In experiments on Cs2SeO4 (Pnma), the refractive index is 1.59 (at 589 nm). Calculations on beta-K2SO4-type Cs2SeO4 with r²SCAN yield an optical dielectric constant of 2.57, an ionic permittivity of 4.41, a real part of the refractive index of 1.60, a birefringence of 0.003, a normal-incidence reflectivity from ε∞ of 0.054 and an electronic dipole polarizability of 12.5 Å³ per formula unit.
With HSE06, we obtain for orthorhombic BaPdS2 (Cmcm, orthorhombic) an optical dielectric constant of 6.25, a real part of the refractive index of 2.50, a birefringence of 0.599, a normal-incidence reflectivity from ε∞ of 0.184 and an electronic dipole polarizability of 15.4 Å³ per formula unit.
Calculations on monoclinic CuSnF5 (C2/c, monoclinic) with HSE06 yield an optical dielectric constant of 2.82, a real part of the refractive index of 1.68, a birefringence of 0.097, a normal-incidence reflectivity from ε∞ of 0.064 and an electronic dipole polarizability of 9.32 Å³ per formula unit.
With HSE06, we obtain for monoclinic Li4Sr3Si2N6 (C2/m, monoclinic) an optical dielectric constant of 4.49, a real part of the refractive index of 2.12, a birefringence of 0.083, a normal-incidence reflectivity from ε∞ of 0.129 and an electronic dipole polarizability of 23.5 Å³ per formula unit.
With HSE06, we obtain for orthorhombic SrLaInO4 (Pca2_1, orthorhombic) an optical dielectric constant of 3.82, a real part of the refractive index of 1.95, a birefringence of 0.004, a normal-incidence reflectivity from ε∞ of 0.104 and an electronic dipole polarizability of 12.6 Å³ per formula unit.
When Ca3SiO5 (R3m) is measured, the refractive index is 1.723 (hatrurite, at 589 nm, in the basal plane) and the size of the birefringence is 0.006 (hatrurite, at 589 nm, approximate value, natural mineral). With r²SCAN, we obtain for rhombohedral Ca3SiO5 an optical dielectric constant of 3.04, an ionic permittivity of 6.51, a real part of the refractive index of 1.74, a birefringence of 0.002, a normal-incidence reflectivity from ε∞ of 0.073 and an electronic dipole polarizability of 11.8 Å³ per formula unit.
Calculations on hexagonal Ca3As2P (P-62m, hexagonal) with r²SCAN and r²SCAN+rVV10 yield an optical dielectric constant of 8.49, an ionic permittivity of 4.14, a real part of the refractive index of 2.91, a birefringence of 1.080, a normal-incidence reflectivity from ε∞ of 0.239 and an electronic dipole polarizability of 25.8 Å³ per formula unit.
Calculations on orthorhombic Gd7LuO12 (I2_12_12_1, orthorhombic) with r²SCAN and HSE06 yield an optical dielectric constant of 3.73, an ionic permittivity of 10.5, a real part of the refractive index of 1.93, a birefringence of 0.001, a normal-incidence reflectivity from ε∞ of 0.101 and an electronic dipole polarizability of 35.3 Å³ per formula unit.
With HSE06, we obtain for monoclinic Sc2Se3 (C2/m, monoclinic) an optical dielectric constant of 7.62, a real part of the refractive index of 2.76, a birefringence of 0.100, a normal-incidence reflectivity from ε∞ of 0.219 and an electronic dipole polarizability of 19.9 Å³ per formula unit.
With r²SCAN, we obtain for monoclinic LaBiO4 (C2/c, monoclinic) an optical dielectric constant of 5.04, an ionic permittivity of 12.3, a real part of the refractive index of 2.25, a birefringence of 0.171, a normal-incidence reflectivity from ε∞ of 0.147 and an electronic dipole polarizability of 12.2 Å³ per formula unit.
With HSE06, we obtain for cubic Ba3SrO4 (Pm-3m, cubic) an optical dielectric constant of 3.61, a real part of the refractive index of 1.90, a birefringence of 0.000, a normal-incidence reflectivity from ε∞ of 0.096 and an electronic dipole polarizability of 18.1 Å³ per formula unit.
Calculations on Mg5(BO3)3F (Pnma) with HSE06 yield an optical dielectric constant of 2.62, a real part of the refractive index of 1.62, a birefringence of 0.034, a normal-incidence reflectivity from ε∞ of 0.056 and an electronic dipole polarizability of 14.1 Å³ per formula unit.
Calculations on orthorhombic Zr6O11 (Pmm2, orthorhombic) with HSE06 yield an optical dielectric constant of 6.03, a real part of the refractive index of 2.45, a birefringence of 0.321, a normal-incidence reflectivity from ε∞ of 0.177 and an electronic dipole polarizability of 30.2 Å³ per formula unit.
Calculations on monoclinic NbSeCl3 (P2/c, monoclinic) with r²SCAN and r²SCAN+rVV10 yield an optical dielectric constant of 4.70, an ionic permittivity of 1.94, a real part of the refractive index of 2.17, a birefringence of 0.382, a normal-incidence reflectivity from ε∞ of 0.136 and an electronic dipole polarizability of 16.3 Å³ per formula unit.
With HSE06, we obtain for Ba2SiTe4 (P21/m) an optical dielectric constant of 6.29, a real part of the refractive index of 2.51, a birefringence of 0.081, a normal-incidence reflectivity from ε∞ of 0.185 and an electronic dipole polarizability of 39.5 Å³ per formula unit.
With r²SCAN, we obtain for rhombohedral KH3F4 (R-3c, rhombohedral) an optical dielectric constant of 1.78, an ionic permittivity of 3.53, a real part of the refractive index of 1.33, a birefringence of 0.047, a normal-incidence reflectivity from ε∞ of 0.020 and an electronic dipole polarizability of 4.52 Å³ per formula unit.